First-principles data

According to PBEsol, a (111)-oriented film of Co$_6$Hf$_2$B (ca. 9 Å thick, in the ordered crystal's own setting, outermost Co sites occupied by Ni) has an average distance from each atom to its closest neighbor of 2.083 angstrom, a height difference Δz between the highest and lowest atoms of 6.471 angstrom and a nearest-neighbour separation between a substitutional atom and the host film of 1.938 angstrom.